TaN(001)/m-HfO2(001)/TaN(001) stack, Ta atom (bonded to 2 O at 2.07 to 2.11 Å, 4 N at 2.12 to 2.52 Å and 1 Ta at 2.78 Å; bonded to the added O; in the electrode's outer plane) at O on N's site (in the electrode's outer plane) in a stack by PBEsol ΔSCF on r²SCAN geometries (remark: atoms' shifts narrowly missed their lab check; one small model of the interface; the stack has a lower, rebuilt form) => core-level Ta 4f binding-energy shift (relative to the same atom without the defect) 0.14 eV, initial-state part of the Ta 4f shift (relative to the same atom without the defect) 0.29 eV, final-state (screening) part of the Ta 4f shift (relative to the same atom without the defect) -0.15 eV